HSE run on Cd2 Pb1 S3 (Pmn2_1), carriers: holes finished: hole mass in HSE06, in the lightest direction = 0.31 mₑ, hole mass in HSE06, in the heaviest direction = 5.13 mₑ, assured density-of-states mass of the holes in HSE06 = 2.00 mₑ, complexity factor of the holes in HSE06 = 4.9, assured complexity factor of the holes in HSE06 = 4.9, least vertical distance from the holes' band to the next, near its edge, in HSE06 = 0.04 eV
HSE run on Ag1 Br2 Cl1 Ga1 H2 Si3 (P-1), carriers: holes finished: hole mass in HSE06, in the lightest direction = 0.22 mₑ, assured density-of-states mass of the holes in HSE06 = 1.15 mₑ, complexity factor of the holes in HSE06 = 3.9, assured complexity factor of the holes in HSE06 = 3.9, least vertical distance from the holes' band to the next, near its edge, in HSE06 = 0.04 eV
HSE run on Be1 Mg2 Te4 Zn1 (Pc), carriers: holes finished: hole mass in HSE06, in the lightest direction = 0.55 mₑ, hole mass in HSE06, in the heaviest direction = 1.05 mₑ, assured density-of-states mass of the holes in HSE06 = 0.65 mₑ, complexity factor of the holes in HSE06 = 0.9, assured complexity factor of the holes in HSE06 = 0.9, least vertical distance from the holes' band to the next, near its edge, in HSE06 = 0.03 eV
HSE run on Ag1 Al1 Be1 Te3 (Cc), carriers: holes finished: hole mass in HSE06, in the lightest direction = 0.45 mₑ, hole mass in HSE06, in the heaviest direction = 0.78 mₑ, assured density-of-states mass of the holes in HSE06 = 0.59 mₑ, complexity factor of the holes in HSE06 = 1.0, assured complexity factor of the holes in HSE06 = 1.0, least vertical distance from the holes' band to the next, near its edge, in HSE06 = 0.01 eV
HSE run on orthorhombic MgGeN2, carriers: holes finished: hole mass in HSE06, in the lightest direction = 0.46 mₑ, hole mass in HSE06, in the heaviest direction = 3.08 mₑ, assured density-of-states mass of the holes in HSE06 = 1.52 mₑ, complexity factor of the holes in HSE06 = 1.8, assured complexity factor of the holes in HSE06 = 1.8, least vertical distance from the holes' band to the next, near its edge, in HSE06 = 0.05 eV
HSE run on Al4 As5 In1 Te1 Zn1 (Pmc2_1), carriers: holes finished: hole mass in HSE06, in the lightest direction = 0.38 mₑ, hole mass in HSE06, in the heaviest direction = 1.12 mₑ, assured density-of-states mass of the holes in HSE06 = 0.47 mₑ, complexity factor of the holes in HSE06 = 0.8, assured complexity factor of the holes in HSE06 = 0.8, least vertical distance from the holes' band to the next, near its edge, in HSE06 = 0.07 eV
HSE run on sulvanite-type Cu3TaS4 (P-43m), carriers: holes finished: hole mass in HSE06, in the lightest direction = 1.02 mₑ, hole mass in HSE06, in the heaviest direction = 1.02 mₑ, assured density-of-states mass of the holes in HSE06 = 1.27 mₑ, complexity factor of the holes in HSE06 = 1.4, assured complexity factor of the holes in HSE06 = 1.4, least vertical distance from the holes' band to the next, near its edge, in HSE06 = 0.04 eV
HSE run on Cd1 N2 Si1 (Pna2_1), carriers: holes finished: hole mass in HSE06, in the lightest direction = 0.56 mₑ, hole mass in HSE06, in the heaviest direction = 2.35 mₑ, assured density-of-states mass of the holes in HSE06 = 2.05 mₑ, complexity factor of the holes in HSE06 = 2.7, assured complexity factor of the holes in HSE06 = 2.7, least vertical distance from the holes' band to the next, near its edge, in HSE06 = 0.00 eV